Simulation summary

Calculations on a complex of Li incorporated on the Zn sublattice and Sn incorporated on the In sublattice in Ga1 In1 O4 Zn1 (P2/m) (with its cations ordered, in its lowest form at each charge) with DFT-HSE06 (remark: the pair may not be bound; the supercell may bias an open shell's anisotropy; not checked against measurements) yield a strain derivative of the defect formation energy, dE_f/dε, for biaxial tension in the (001) plane, q = +1, EF at the VBM of 78 meV/% and a linear coefficient of E_f(ε) for uniaxial stress in the [100] direction, ε > 0 in tension, charge state +1, εF at the VBM of 20 meV/%. Calculations on the reaction Hf* + 4 F* + Al(CH3)3(g) → Hf vacancy + HfF3(CH3)(g) + AlF(CH3)2(g) at a top Hf atom (originally bonded to 5 F and 1 O) on non-crystalline HfO2 with 6.7 F atoms per square nanometre (1.19 nm² cell) with ωB97M-V//r2SCAN+rVV10 (remark: r2SCAN+rVV10 missed its lab check on which materials etch; one patch of a glass that a learned potential made; the surface is metastable, as it has a lower form) yield an overall energy of reaction per atom etched of 4.58 eV. With DFT-HSE06, we obtain for monoclinic Hf0.5Zr0.5O2 (P21/c) with Sc on 6.25% of its metal sites, 1.56% of its O sites vacant as charge compensation and an extra 3.12% vacant without it (stress-free, one quasi-random Hf15Zr15Sc2O61 cell) (remark: not checked against measurements) a mean static dielectric constant at fixed strain of 17.8, a direction-averaged optical permittivity of 4.63, a lowest principal clamped static permittivity ε^S of 15.3, a middle eigenvalue of the static dielectric tensor at fixed strain of 18.3 and a highest principal component of the static clamped-strain permittivity of 19.8. Calculations on one Sn-for-Si substitution 2.7 Å deep in IrSi(011) with Si termination (axes b < a < c) with rev-vdW-DF2 yield a height of the tin atom over the uppermost atoms of the pristine surface of -2.46 Å, an off-site displacement of Sn of 0.21 Å, a minimum Sn–Ir interatomic distance of 2.58 Å, a minimum Sn–Si interatomic distance of 2.92 Å, a net Bader charge of Sn of 0.95 e and a max. host atom displacement of 0.46 Å. With r2SCAN+rVV10, we obtain for trisilylamine adsorbed on bare Cu(111) (coverage 1.14 per nm², intact) a shortest interfacial Si-Cu bond, adsorbate Si to substrate Cu of 2.36 Å, a shortest interfacial N-Cu bond, adsorbate N to substrate Cu of 2.34 Å, a shortest interfacial H-Cu bond, adsorbate H to substrate Cu of 1.62 Å, a largest Δd(Si-H) on adsorption of 0.167 Å and a largest Δd(Si-N) on adsorption of 0.039 Å. With RPBE//rev-vdW-DF2, we obtain for the decomposition of surface-bound CHNC(CH3)NC to surface-bound CNC(CH3)NC and hydrogen adatom on Ni(111) an intrinsic activation energy of the surface step, from the adsorbed reactant of 0.03 eV. Calculations on the 24 In atoms in a-InGaZnO (In:Ga:Zn = 2:3:1) (defect-free, quenched sample 2) with HSE06 on r2SCAN geometries (remark: such values missed their lab check, which had only other elements; a learned potential made the glass) yield a ¹¹⁵In C_Q magnitude averaged over all sites of 201 MHz, a magnitude of the ¹¹⁵In quadrupole coupling constant C_Q averaged over the 9 atoms with 5 O nearest neighbors of 201 MHz and a magnitude of the ¹¹⁵In quadrupole coupling constant C_Q averaged over the 14 atoms with 6 O nearest neighbors of 201 MHz. Calculations on interstitial In diffusion in baddeleyite (ZrO2) (path: the lowest for long-range travel within one plane, charge +1) with DFT-r2SCAN (remark: a rival form or path lies close; not checked against measurements) yield a lowest principal component of the activation elastic dipole tensor, transition state minus the orientation average of the ground state (positive if the crystal expands) of -11.6 eV, an intermediate principal component of the activation elastic dipole, saddle point minus orientation-averaged ground state (positive if it expands the crystal) of 13.9 eV and a largest eigenvalue of ΔPij = Pij(saddle) − ⟨Pij(ground state)⟩ averaged over orientations (positive for lattice expansion) of 15.8 eV. With PBE0-D3(BJ)//ωB97X-D3(BJ), we obtain for the gas-phase dissociation Mo(EtCp)(CO) → Mo(EtCp) + CO (remark: not checked against measurements) a bond dissociation energy at 0 K of 2.44 eV. With DFT-PBEsol, we obtain for F segregated to the coincidence interface between Mo(110) and Ti(0001) (one solute atom per 1.05 nm², matched at 15:14 surface cells, rotated by 0.4°, Ti strained by 1.4% and -0.6%) (remark: the same calculation in r2SCAN missed its lab check; an idealized interface, with no sites tried inside the Ti; the partner has distorted; a lower, rearranged form isn't counted) a ΔW_sep per solute atom (Rice-Wang), solute on the Ti fracture surface, negative for embrittlement of -1.96 eV. With ωB97M-V/SMD//B3LYP-D4, we obtain for transition state 1 of the Ge(SiH3)(OH)2-SiH3 + HF2⁻ reaction in water (Ge–Si scission, cluster model of SiGe) (4 further explicit waters, etchant at 1 mol/L, direct path with no adduct; at this point: Ge-F forms and Ge-Si breaks) a Ge–Si(leaving group) Wiberg bond index of 0.07, a charge of the central Ge in Knizia's intrinsic atomic orbital scheme of 1.33 e, a net atomic charge of the leaving Si from IAO population analysis of -0.29 e and a Wiberg index for the partially formed Ge-F bond of 0.55. Calculations on one He atom on free-standing monolayer h-BN with a triangular nine-atom hole (six B and three N) whose 9 rim atoms each carry one H with rev-vdW-DF2 on r2SCAN+rVV10 geometries (remark: r2SCAN+rVV10 missed its lab check on the few such cases measured) yield a physisorption energy E_phys (negative if exothermic) of -0.021 eV. Calculations on the gas-phase dissociation GaH2(SiMe3) → GaH(SiMe3) + H with r2SCAN-D4//ωB97X-D3(BJ) (remark: not checked against measurements) yield a bond dissociation energy at 0 K of 3.20 eV. Calculations on Ba1 Ga2 H2 (P-3m1) (r2SCAN structure) with r2SCAN + Boltzmann transport with a constant mean free path (remark: this method missed its lab check; its Fermi surface is small, so slight doping could change this greatly; the mean Hall coefficient's sign depends on the scattering that is assumed; the bands' parts of the mean Hall coefficient nearly cancel, so unequal scattering could change even its sign) yield a weak-field ordinary Hall coefficient at 295 K with the magnetic field along the a axis of -133 ×10⁻¹⁰ m³/C, an ordinary part of the weak-field Hall coefficient at 295 K for H//c (RH < 0 if electron-like) of 84.3 ×10⁻¹⁰ m³/C and an orientationally averaged weak-field ordinary Hall coefficient at 295 K of -60.7 ×10⁻¹⁰ m³/C. Calculations on Ru(CH3C(O)CHC(CH2)O)(acac) adsorbed on Ru(10-15) (acac: acetylacetonate) with RPBE//rev-vdW-DF2 (remark: the same calculation in rev-vdW-DF2 missed its lab check) yield an E_f (vs. Ru(s), CH4(g), H2O(g), H2(g)) of 11.61 eV. With LAK on r2SCAN geometries, we obtain for the 36 In atoms in a-InGaZnO (In:Ga:Zn = 2:1:1) (defect-free, quenched sample 3) (remark: such values missed their lab check, which had only other elements; a learned potential made the glass) a ¹¹⁵In C_Q magnitude averaged over all sites of 199 MHz, a magnitude of the ¹¹⁵In quadrupole coupling constant C_Q averaged over the 15 atoms with 5 O nearest neighbors of 210 MHz and a magnitude of the ¹¹⁵In quadrupole coupling constant C_Q averaged over the 20 atoms with 6 O nearest neighbors of 187 MHz. Calculations on the gas-phase dissociative ionization e⁻ + Sn(CH2Ph)Cl3 → SnCl3 + CH2Ph⁺ + 2 e⁻ with ωB97M-V//ωB97X-D3(BJ) (remark: not checked against measurements) yield a thermodynamic energy threshold E_thr at 0 K of 9.59 eV. Calculations on an O atom (bonded to 2 In and 1 Zn; 3.53 Å from the defect) at an O vacancy (charge 0; the missing O was bonded to 2 In and 2 Zn; nearest metals In at 1.6 Å, Zn at 1.8 Å, Zn at 2.1 Å, In at 2.3 Å and Ga at 3.7 Å) in amorphous In-Ga-Zn oxide (In:Ga:Zn = 5:1:6) with HSE06 on r2SCAN geometries (remark: such values missed their lab check; a learned potential made the glass) yield a ¹⁷O QCC (C_Q) of 4.91 MHz. With DFT-PBEsol, we obtain for Au_5/α-Al2O3(0001) (clean surface) (lowest form found, unreacted with the surface) (remark: the same calculation in r2SCAN+rVV10 missed its lab check; the flat form isn't level) an energy released per atom when isolated adatoms aggregate into the cluster (positive if exothermic) of 1.46 eV, a binding energy of one atom to the rest of the adsorbed cluster, relative to an isolated adatom (positive if bound) of 1.44 eV, an E_f/atom, referenced to the bulk metal of 1.27 eV, an Eb = (E_slab + n E_atom − E_cluster/slab)/n of 2.47 eV and a fragmentation energy into adsorbed clusters of 3 and 2 atoms of 1.03 eV. With r2SCAN+rVV10 on rescaled rev-vdW-DF2 geometries, we obtain for subsurface interstitial B under the stepped Mo(321) surface (1.8 B atoms/nm², most stable site up to 2.15 Å deep) (remark: the same calculation in rev-vdW-DF2 missed its lab check on pure metals) a solution energy of boron with respect to gaseous BH3 less 3/2 H2 (exothermic negative) of -0.15 eV and an energy relative to the adsorbed state B* of 1.16 eV. Calculations on an Au monomer on bare GaN(10-10) with DFT-PBEsol (remark: the same calculation in r2SCAN+rVV10 missed its lab check on metal adatoms) yield an atomic adsorption energy with respect to the isolated atom (negative means binding) of -2.114 eV. Calculations on B in an interstitial position in ordered In0.125Al0.875N (Cm) (an ordered alloy, with chemical potentials relative to the elements of -2.55 eV for B) with r2SCAN with HSE06 band edges (remark: a lower state may be missing; not checked against measurements) yield a formation energy in the +2 charge state with the Fermi level at the valence band maximum of 1.09 eV, a formation energy in the +1 charge state with the Fermi level at the valence band maximum of 4.03 eV, a formation energy in the 0 charge state with the Fermi level at the valence band maximum of 7.78 eV, a formation energy in the -1 charge state with the Fermi level at the valence band maximum of 12.01 eV and a formation energy in the -2 charge state with the Fermi level at the valence band maximum of 16.97 eV. With unimolecular rate theory on r2SCAN-D4//PBE0-D3(BJ), we obtain for gaseous Co(iPr-amd)2 (10 Pa in 100 Pa of N2, iPr-amd: N,N'-diisopropylacetamidinate) (remark: the same calculation in ωB97M-V missed its lab check on main-group rates) a log10(k_tot/s⁻¹) for one-step unimolecular decomposition at 100 °C of -13.0, a log10(k_tot/s⁻¹) for one-step unimolecular decomposition at 200 °C of -5.7, a log10(k_tot/s⁻¹) for one-step unimolecular decomposition at 300 °C of -0.9, a log10(k_tot/s⁻¹) for one-step unimolecular decomposition at 400 °C of 1.3 and a thermal decomposition temperature, defined by k = 0.01 s⁻¹ for total one-step unimolecular decomposition of 275 °C. With RPBE on r2SCAN geometries, we obtain for Na in solid solution in Co1 Si2 (Fm-3m) (rich limits set by the pure elements or spontaneous vacancies, ignoring other compounds) (remark: not checked against measurements) an equilibrium interstitial diffusion activation energy Q in the Co-rich limit, measured from its lowest-energy site of 2.57 eV and an equilibrium interstitial diffusion activation energy Q in the Si-rich limit, measured from its lowest-energy site of 2.17 eV.